DFT results

| Crystal | Symmetry | Case | Method | Remark | Electron affinity [eV] | lab value |
|---|---|---|---|---|---|---|
| La2STe2 | Cmc21 | (100) surface, 9.0 Å film | vdW-DF3-opt1 | - | 3.46 | - |
| LaPTe | - | (010) film, about 8 Å thick (on the ordered crystal's own axes) | HSE | - | 4.16 | - |
| In2CrTeO8 | Cmmm | (010) surface, 6.9 Å film | r²SCAN+rVV10 | - | 6.56 | - |
| tetragonal cadmium sulfide (CdS) | P4₂/mnm, no. 136 | (101) face, 10.7 Å film | GGA-PBEsol | - | 4.35 | CdS (P63mc): electron affinity 4.5 eV (approximate value) |
| orthorhombic Au₂CsP (010) surface | Cmcm, no. 63 | 14.4 Å film | r²SCAN | - | 2.02 | - |
| PtSnO₄ | - | 2D sheet | mBEEF | - | 5.28 | - |
| tetragonal ordered Ga₀.₅Al₀.₅Bi (110) surface | I4̄2d, no. 122 | 4.5 Å film | r²SCAN | - | 3.64 | - |
| monoclinic SnCdO₂ (100) surface | P2₁/m, no. 11 | 11.9 Å film | HSE | - | 2.90 | - |
| trigonal ordered Mg₀.₂₅Cd₀.₂₅Zn₀.₅Te (112̄0) surface | P3m1, no. 156 | 11.0 Å film | GGA-PBEsol | - | 3.56 | - |
| CdHgZnS3 | P21 | (100) surface, 18.1 Å film | r²SCAN | - | 4.48 | - |
| rhombohedral BeK₄P₂ (112̄0) surface | R3̄m, no. 166 | 13.8 Å film | WC | - | 2.35 | - |
| In5N3P2 | R3m | (11-20) surface, 3.7 Å film | GGA-PBEsol | - | 4.04 | - |
| CdHg2Se2Te | Cmc21 | (110) surface, 19.8 Å film | SOGGA | - | 4.79 | - |
| vacancy-ordered double perovskite rubidium hexabromopalladate (110) surface | Fm3̄m, no. 225 | 3.6 Å film | HSE | - | 4.88 | - |
| orthorhombic ordered Mg₀.₅Zn₀.₅S (001) surface | Pnma, no. 62 | 6.9 Å film | GGA-PBEsol | - | 3.43 | - |
| monoclinic VTiO₄ (010) surface | P2₁/m, no. 11 | 9.2 Å film | r²SCAN | - | 4.81 | - |
| CsO4Br | I41/amd | (001) surface, 14.8 Å film | HSE12s | - | 2.66 | - |
| orthorhombic SmKF₄ (001) surface | Pnma, no. 62 | 15.3 Å film | HSE | - | 2.28 | - |
| monoclinic aluminum sulfide (Al₂S₃) | C2/m, no. 12 | (100) face, 22.3 Å film | GGA-PBEsol | - | 4.54 | - |
| LuCoH3 | Cmcm | (100) surface, 3.5 Å film | r²SCAN+rVV10 | - | 2.20 | - |
| LiYF4 | I41/a | (101) surface, 9.3 Å film | r²SCAN+rVV10 | doubtful: the cell's symmetry or starting geometry may have kept it from a lower structure | 1.03 | - |
| trigonal Os₂SrO₆ (101̄1) surface | P3̄1m, no. 162 | 6.8 Å film | vdW-DF3-opt2 | - | 4.07 | - |
| SrTcO3 | C2/m | (100) surface, 18.2 Å film | r²SCAN+D3(BJ)-ATM | - | 3.08 | - |
| ordered GaTe₀.₂₅Se₀.₂₅S₀.₅ | - | 2D sheet | HSE | doubtful | 3.65 | - |
| Ag2SnS2Te | Cmc21 | (100) surface, 18.4 Å film | GAM | - | 4.19 | - |
| In5N3As2 | R-3m | (11-20) surface, 3.5 Å film | GGA-PBEsol | - | 4.72 | - |
| monoclinic Ti₂ScKO₆ (001) surface | C2/c, no. 15 | 5.9 Å film | EV93 | - | 1.57 | - |
| tetragonal Zn₃SSe₂ (100) surface | I4̄m2, no. 119 | 7.8 Å film | r²SCAN+D4 | - | 3.57 | - |
| monoclinic InSbSe | Cm, no. 8 | 2D sheet, 2 layers | PBEsol+D3(BJ) | doubtful | 3.71 | - |
| cubic RhAsTe (001) surface | P2₁3, no. 198 | 6.2 Å film | GGA-PBEsol | - | 4.55 | - |
| tetragonal CdNa₂SiSe₄ (001) surface | I4̄2m, no. 121 | 9.9 Å film | vdW-DF3-opt2 | - | 5.68 | - |
| rhombohedral ScKSe₂ (112̄0) surface | R3̄m, no. 166 | 9.9 Å film | GGA-PBEsol | - | 3.08 | - |